First-principles data

* Co/Si-terminated CoSi(100) with adsorbed CH3CH2CHC: RPBE//rev-vdW-DF2 (remark: the same calculation in rev-vdW-DF2 missed its lab check) ΔE_form (ref. CH4(g) and H2(g)) 4.63 eV
* amorphous Al2O3 with 7.2 OH per nm², reaction O-H* + Mo(NtBu)2(NMe2)2 → O-Mo(NtBu)2(NMe2)* + HNMe2 (Mo(NtBu)2(NMe2)2 = bis(tert-butylimido)bis(dimethylamido)molybdenum) at a full inhibitor layer of butylphosphonic acid (bound by BuPO3H2 + OH* → PC4H10O3* + H2O; 5.4 per nm²), 1.11 nm² cell, gas at 10 Pa: transition-state theory on r2SCAN+rVV10 (remark: not checked against measurements; crowded by its periodic images; from a constrained structure, not a true saddle; one patch of a glass that a learned potential made; the reference layer relaxed to a lower form; the slab has a lower form; with estimated vibrations) log10(ν / s⁻¹) of the reaction out of the adsorbed state at 250 °C 10.2, lg(k/s⁻¹) for the reaction starting from the adsorbed state, 250 °C -161.8
* a-InGaZnO (In:Ga:Zn = 2:1:3), O atom (bonded to 1 In, 1 Ga and 2 Zn; 3.76 Å from the defect) at an O vacancy holding two H (charge +2; as one H on metal and a hydroxyl; the missing O was bonded to 1 In and 3 Zn; nearest metals Zn at 1.7 Å, Zn at 2.2 Å, Zn at 2.2 Å, In at 2.5 Å and Zn at 3.0 Å): r2SCAN meta-GGA (remark: not checked against measurements; a learned potential made the glass; without the cell's charged background, about 0.2 eV higher per unit of positive charge; with the core hole its sign may differ) initial-state contribution to the O 1s binding energy shift from the average over O atoms in the defect-free film 0.77 eV, O 1s binding energy shift in the initial-state approximation, relative to the same atom without the defect 0.45 eV
* pre-reaction complex of the gas-phase oxidative addition CuCl + H2O → CuH(OH)Cl, singlet: ωB97X-D3(BJ) oxygen–hydrogen distance for the bond that the reaction cleaves 0.97 Å, MBO of the O–H bond that breaks in the reaction 0.96, Cu–O distance (bond formed in the reaction) 1.97 Å, Mayer bond order of the Cu–O bond formed in the reaction 0.37, Cu–H distance (bond formed in the reaction) 2.53 Å, Mayer bond order of the Cu–H bond formed in the reaction 0.00
* process e⁻ + RuH(PF3)3 → RuH(PF3)2 + PF3⁻ (dissociative attachment, gas phase): PBE0-D3(BJ)//ωB97X-D3(BJ) (remark: not checked against measurements) thermochemical onset at 0 K 1.96 eV
* Ce-doped polar orthorhombic ZrO2 (Pca2₁) with Ce on 6.25% of cation sites, (111) film at +3% biaxial strain, one quasi-random Zr30Ce2O64 cell, single domain, axis 1 the long one and 3 along the polarization as counted from fluorite: r2SCAN meta-GGA (remark: not checked against measurements; the polar phase is strongly distorted) elastic constant C11 170 GPa, elastic constant C22 324 GPa, elastic constant C33 339 GPa, elastic constant C23 87 GPa, elastic constant C13 27 GPa, elastic constant C12 36 GPa
* gas-phase ion-pair dissociation e⁻ + RuH(CO) → Ru(CO)⁺ + H⁻ + e⁻: B2GP-PLYP-D3(BJ)//ωB97X-D3(BJ) (remark: not checked against measurements) thermochemical onset at 0 K 9.91 eV
* TiF4 adsorbed on bare RuAl(110), coverage 1.00 per nm², intact: vdW-DF2 shortest Ti-Ru bond length between adsorbate and surface 2.42 Å
* dissociation of adsorbed SiH3Br into adsorbed SiH3 and Br on W(110): RPBE//rev-vdW-DF2 (remark: it probably has a faster way to split; the saddle is mainly another motion than the bond's breaking; further bonds break past the saddle) activation barrier relative to the adsorbed reactant 0.23 eV, apparent activation barrier, referenced to the gas-phase reactant -1.86 eV
* the first intermediate in the aqueous oxidation of the In-As bond of In(OH)2(H2O)-AsH2 (a cluster model of InAs) by H2O2, 3 further explicit waters, etchant at 1 mol/L, multistep oxidation; at this point: with the bond whole and no new group other than water on the metal after the oxidant has split: ωB97M-V/SMD//B3LYP-D4 WBI of the In–As bond to the leaving group 0.66, partial charge on the central In from IAO population analysis 1.40 e, partial charge on the leaving arsenic from intrinsic atomic orbital analysis 0.80 e
* gaseous ReH2, name: rhenium dihydride: ωB97X-D3(BJ) (remark: a ground state's spin is unsure) ZPE correction 0.254 eV
* bare C54-TiSi2(001), reaction Mo(cht)(CO)3 → Mo(cht)(CO)2* + CO* (Mo(cht)(CO)3 = tricarbonyl(cycloheptatriene)molybdenum), 1.57 nm² cell: RPBE//r2SCAN+rVV10 (remark: not checked against measurements; other bonds change too; the slab has a lower form) ΔE, separated reactants → adsorbed products -0.74 eV
* CoSi2 (space group Fm-3m, no. 225), slip by [100] on (001), between atomic planes 1.29 Å apart, under 3% compressive strain along the plane's normal, counting the work against that constant stress: PBEsol on r2SCAN geometries (remark: not checked against measurements) unstable stacking fault energy γ_usf with relaxation only normal to the slip plane 2282 mJ/m²
* bare Cu(111), Ga atom (bonded to C, and to 3 Cu of the surface) of intact adsorbed GaMe, coverage 1.14 per nm²: r2SCAN+rVV10 gallium–carbon bond length 1.94 Å, shortest Ga–Cu_surf bond distance 2.39 Å, d_max(Ga–Cu) to the surface 2.41 Å, z − z(top heavy atom of the adsorbate-free surface) 1.9 Å
* Mo(110) with 3.6 F per nm² on its terrace, etch step *MoF2 + *F → MoF3(g) (the Mo is an adatom, and takes F from the terrace), 1.12 nm² cell: transition-state theory on rev-vdW-DF2//r2SCAN+rVV10 (remark: not checked against measurements; the products lie above the transition state) log10 of the barrier-crossing rate constant in s⁻¹ at 25 °C -0.9, log10 of the barrier-crossing rate constant in s⁻¹ at 250 °C 5.1, log10 of the barrier-crossing rate constant in s⁻¹ at 600 °C 8.2
* CHCHCHCHCHCH adsorbed on the Ni(111) surface: r2SCAN+rVV10//rev-vdW-DF2 (remark: the same calculation in rev-vdW-DF2 missed its lab check) ΔE_form (ref. CH4(g) and H2(g)) 6.11 eV
* AlB2-type TaB2 (space group P6/mmm, no. 191), r2SCAN structure: HSE06 + Boltzmann transport with a constant mean free path (remark: the same calculation in r2SCAN missed its lab check) Hall carrier density at 295 K from the absolute value of the average Hall coefficient 5.57 ×10²² cm⁻³, Hall mobility per nanometre of carrier mean free path (T = 295 K) 1.95 cm2/V·s
* Al(111) + 7.3 N/nm² (adsorbed on the bare surface), 0.83 nm² cell: r2SCAN+rVV10 (remark: a rebuilt layer, which a real surface needn't reach; from a provisional projection) ICOHP(N-Al), mean for added N bonded to 3 Al -6.60 eV, mean ICOBI per N–Al bond, added N with 3 Al neighbors 0.79
* V_Si near the interface of a pseudomorphic Si0.75Ge0.25 epilayer on Si(001), 4.8 Å into the Si from interface 1, at a site bonded to 4 Si: HSE06 hybrid DFT (remark: one site in one model; one charge is only metastable; this method missed its lab check) Fermi level position above the Si0.75Ge0.25 VBM where the stable charge state changes between +2 and +1 -0.18 eV, conduction band minimum of Si0.75Ge0.25 minus the (+2/+1) charge transition level 1.09 eV, ε(+2/+1) − E_VBM, Si 0.08 eV, thermodynamic transition level (+2/+1), energy below the conduction band minimum of Si 1.05 eV, Fermi level position above the Si0.75Ge0.25 VBM where the stable charge state changes between +1 and 0 -0.10 eV, conduction band minimum of Si0.75Ge0.25 minus the (+1/0) charge transition level 1.01 eV
* (H2)_i in amorphous In–Ga–Zn–O (In:Ga:Zn = 10:1:1), mean over sites beside voids: HSE06 + transition-state theory with r2SCAN prefactors (remark: a learned potential made the glass; not checked against measurements) log10 rate of the lowest-barrier H2 diffusion hop, in s⁻¹, charge state 0, T = 100 °C -2.0, log10 rate of the lowest-barrier H2 diffusion hop, in s⁻¹, charge state 0, T = 250 °C 2.1, log10 rate of the lowest-barrier H2 diffusion hop, in s⁻¹, charge state 0, T = 400 °C 4.4
* amorphous In-Ga mixed oxide with a molar In-to-Ga ratio of 1:1, O atom (neighbours Ga at 1.84 Å (which has 4 O), Ga at 1.87 Å (4 O), In at 2.16 Å (5 O); 2.34 Å from the defect) at interstitial H (charge 0; as H on metal; nearest metals Ga at 1.9 Å, Ga at 2.5 Å, In at 2.7 Å, Ga at 2.7 Å and In at 2.7 Å): HSE06 on r2SCAN geometries (remark: a learned potential made the glass; this form is never the stable one in HSE06) isotropic hyperfine interaction constant of the ¹⁷O nucleus -30.4 MHz, ¹⁷O HFC tensor principal value of least magnitude -19.4 MHz, principal ¹⁷O hyperfine coupling constant of intermediate magnitude -19.4 MHz, principal value of A(¹⁷O) with the largest magnitude -52.5 MHz
* the gas-phase ligand exchange WO2Cl2 + AlH3 → WH(O)2Cl + AlH2Cl: transition-state theory with Eckart tunneling on r2SCAN-D4//ωB97X-D3(BJ) (remark: not checked against measurements; in ωB97M-V at 300 °C it's limited by collisions, so only an upper bound; overstated, as the saddle lies below the reactants) common logarithm of the high-pressure limiting rate coefficient in cm³ molecule⁻¹ s⁻¹ at 100 °C -9.4, common logarithm of the high-pressure limiting rate coefficient in cm³ molecule⁻¹ s⁻¹ at 200 °C -9.3, common logarithm of the high-pressure limiting rate coefficient in cm³ molecule⁻¹ s⁻¹ at 300 °C -9.3, common logarithm of the high-pressure limiting rate coefficient in cm³ molecule⁻¹ s⁻¹ at 400 °C -9.3
* gaseous SbOF2⁻, singlet, anion of: difluorooxoantimony: ωB97X-D3(BJ) harmonic frequency ω_1 (of 6 modes, lowest first) 185 cm-1, harmonic frequency ω_2 (of 6 modes, lowest first) 215 cm-1, harmonic frequency ω_3 (of 6 modes, lowest first) 260 cm-1, harmonic frequency ω_4 (of 6 modes, lowest first) 503 cm-1, harmonic frequency ω_5 (of 6 modes, lowest first) 526 cm-1, harmonic frequency ω_6 (of 6 modes, lowest first) 861 cm-1
* elementary step HN(CH3)2* → N(CH3)2* + H* on the Si-terminated (210) surface of TiSi (cell with b < c < a): r2SCAN+rVV10//rev-vdW-DF2 (remark: the same calculation in rev-vdW-DF2 missed its lab check) activation barrier relative to the adsorbed reactant 1.22 eV, apparent activation barrier, referenced to the gas-phase reactant -0.28 eV
* an extra H atom in amorphous Ti37Al27C36, in one cell, at the most stable site, with nearby atoms Ti 1.92, Ti 1.94, Ti 1.98, Ti 2.42 Å away, without zero-point energy: r2SCAN meta-GGA (remark: not checked against measurements; a learned potential made the glass) E_sol (most stable site, per atom, vs. H2 gas) -0.49 eV
* amorphous Si-O-C network in which 9% of the atoms are C and none are H (model stoichiometry Si42C10O64), one He atom, at one cell's lowest site, centred 3.03 Å from the nearest atom of the undisturbed glass, closest contact He to O 3.03 Å, at rest: r2SCAN+rVV10 (remark: the glass is a bond-switching model) q_Bader(He) -0.01 e, largest atomic displacement u_max (glass atoms only) 0.02 Å, glass-network distortion energy ΔE_dist 0.00 eV
* fragmentation of surface-bound Al(C2H5)3 into surface-bound Al(C2H5)2 and C2H5 on Al3Sc(111) with Al/Sc termination and a pre-existing Sc adlayer of 10.3 atoms nm⁻², 1.16 nm² cell: harmonic transition-state theory on r2SCAN+rVV10//rev-vdW-DF2 (remark: the same calculation in rev-vdW-DF2 missed its lab check on clean surfaces' barriers; the saddle has no imaginary mode on a rigid slab; the surface itself rearranges; the program warned about an electronic state; may be too fast, as any rise to the separated fragments isn't counted) log10 of the reaction probability per incident gas molecule at 300 °C 0.0
* adsorbate-free Ir(111), C atom (in C10H8Ru; bonded to H, 2 C and Ru; C-C 1.42 to 1.43 Å, C-Ru 2.18 Å; one of 4 alike) of reacted RuCp2 (split into C10H8Ru (on Ir) and 2 × H (on Ir)), coverage 0.98 per nm²: RPBE ΔSCF on r2SCAN+rVV10 geometries (remark: its lab check passed, but had no case like this; other products may be lower; a charge-transfer final state, so the main line may lie higher) C 1s BE (vs. E_F, one-point calibration to experiment) 285.12 eV
* α-cristobalite SiO2(101) at a surface fluorine density of 4.9 nm⁻², reaction Si* + F* + Hhfac(g) → Si(hfac)* + HF(g) at a top Si atom (originally bonded to 3 O and 1 F), 1.63 nm² cell: r2SCAN+rVV10 (remark: not checked against measurements) ΔE_uptake of the ligand 0.64 eV
* vitreous As2Se3, reaction As-Se + H2O → As-OH + H-Se of one molecule with one As-Se bond, at one 2.5 Å bond picked as typical, with the attacked As bonded to 3 Se, and the leaving Se to 2 As at an angle of 88° to the bond: transition-state theory on r2SCAN+rVV10 (remark: not checked against measurements; a learned potential made the glass; the attacked bond doesn't fully break; no tunnelling or back reaction) log10 prefactor (s⁻¹, incl. ZPE term, 900 °C) 12.9
* monoclinic HfO2 (space group P21/c, no. 14), Co(Hf) defect, charge +2, spin 3/2, about C1 symmetry, nucleus: O with 1 Co at 1.97 Å and 2 Hf at 2.30 to 2.44 Å, 1.97 Å from the atom with the most spin: HSE06 hybrid DFT (remark: a lower, rearranged state exists; the ground state is unsure) isotropic ¹⁷O HFCC -21.4 MHz, ¹⁷O axial hyperfine parameter b with A∥ = a + 2b -43.1 MHz, e²qQ/h for ¹⁷O -13.1 MHz, η_EFG 0.54, atomic spin population (Voronoi partitioning) 0.905 electrons, spin-up minus spin-down s occupation in the atom's PAW sphere 0.014 electrons
* regular Ga-O bond near the interface of amorphous SiO2 on β-Ga2O3(-201), 0.0 Å into the β-Ga2O3 from interface 1, total charge 0, reaction: Ga-O + H2 → Ga-H + H-O: HISS (remark: one path at one site in one model; the bonds that change differ from those named; not checked against measurements) initial-state energy relative to the isolated neutral site and gas-phase H2 0.62 eV, transition-state energy relative to the isolated neutral site and gas-phase H2 0.67 eV, ΔE_FS vs. neutral site + H2(g) -0.47 eV